DFT results

orthorhombic Ag4GeTe4 [Cmcm] by r2SCAN+rVV10 → ΔHf -0.01 eV/atom
monoclinic Bi4GdO8 [Cm] by DFT-r2SCAN → D(EF) 0.053 per eV per atom
orthorhombic UPt3K2S6 [Fmmm] by DFT-r2SCAN → depth of the other spin channel's band edge below the valence band maximum 0.72 eV, energy separation between the spin-up and spin-down conduction band minima 0.56 eV
orthorhombic Ir3Rh2W3 [Immm] by DFT-r2SCAN → Im ε_inter at ħω = 3 eV 27, Im ε_inter at ħω = 5 eV 12
rhombohedral Zn8NiSc3 [R3m] by DFT-r2SCAN → volume-normalised absorption cross-section of a small spherical particle in water over 400–700 nm 16 μm²/μm³, volume-normalised absorption cross-section of a small spherical particle in water over 700–1350 nm 4.5 μm²/μm³
Sr2PbPuO6 [P21/c] by r2SCAN+U → average Sr Bader charge 1.63 e, average Pb Bader charge 1.42 e, average Pu Bader charge 2.61 e, average O Bader charge -1.21 e
rhombohedral W3MnK2O12 [R-3m] by r2SCAN+U → electron effective mass mn* (density of states) 1.4 m₀, electron effective density of states (Nc) at room temperature 4.2e+19 cm^-3, energy offset of the next same-spin conduction band 0.00 eV, energy offset to the CBM of the other spin channel 0.92 eV, effective mass of a hole (m*h) 3.1 m₀, hole DOS effective mass 7.0 m₀
hexagonal SnZn2Ba2Ge [P-6m2] by DFT-r2SCAN → stiffness matrix element C11 89.0 GPa, stiffness matrix element C12 22.9 GPa, stiffness matrix element C13 23.8 GPa, stiffness matrix element C33 63.9 GPa, stiffness matrix element C44 28.0 GPa
monoclinic USr3N4 [P2/c] by DFT-r2SCAN → ΔHf -1.29 eV/atom
tetragonal PaCrGe2O8 [I-4m2] by DFT-HSE06 → calculated direct band gap 3.14 eV, calculated band-gap energy (incl. SOC) 3.07 eV
monoclinic Mg2CaSr3Ba2Si4O16 [Pm] by r2SCAN shifted to the HSE06 gap → b-axis refractive index at 589 nm 1.75, index of refraction for c-polarized light (589 nm) 1.75, refractive index along the a axis at 589 nm 1.79
Ba2FeNbO6 [P-3m1] by DFT-HSE06 → calculated band gap 3.00 eV